crystal & space group & system & functional & defect formation energy [eV] \\
\hline
TaW2S6 & Cm & Va_{S} (q = 0) defect (site 4 of 6), 27-site supercell, all Δμ = 0 relative to the elemental phases & r2SCAN+D3(BJ) & 3.5 \\